Computed values

Within r2SCAN+rVV10, free-standing monolayer 1H-MoS₂ with one Nb_Mo substitutional defect and one adsorbed Ru atom (at the highest point of the minimum-energy path through the sheet) is found to have a shortest Ru-Nb distance of 2.92 Å and a deformation energy of the sheet of 6.49 eV.